Within r2SCAN, InGaAlP3 (Cm, No. 8) (uniaxial strain ∥ [010]: -4.5%) (remark: doubtful) is found to have a conduction-band effective mass of 0.36 m₀. Within r2SCAN, Pb3CdS4 (Pmmm, No. 47) is found to have a conduction-band effective mass of 0.30 m₀. ZrSn3S8 (R-3m) (+1.5% biaxial strain in the (0001) plane, other dimensions held) was studied in r2SCAN, where its conduction-band effective mass equals 0.48 m₀. Within PW91, TiNiSi (F-43m, No. 216) is found to have a conduction-band effective mass of 0.90 m₀.